At the r2SCAN+rVV10 with HSE06 band edges level, the O_Te defect in InGeTe3 (R-3) (Δμ at the growth limit of lowest defect ΔHf) shows a formation energy with Fermi level in mid gap of 1.56 eV.